Crystal & Case & Functional & Work function [eV] \\
\hline
Y8RuCu2 & (110) film, about 10 Å thick (on the ordered crystal's own axes) & r²SCAN & 3.00 \\